Simulation summary

According to r2SCAN, La5Ag4In (space group P4/mmm, #123) has a field gradient Vzz (In) of -8.86 ×10²¹ V/m², a field gradient's asymmetry (In) of 0.00, a quadrupole coupling size (In) of 165 MHz and a highest NQR line (In) of 27.5 MHz.